Calculated properties

Calculations on Ti at the Σ5 (210)[001] symmetric tilt grain boundary in fcc Rh (substituting for Rh 1.9 Å from the boundary plane, one solute atom per 0.81 nm²) with r²SCAN (remark: this method missed its lab check) yield a segregation energy from a substitutional site in bulk Rh (negative if bound) of 0.01 eV.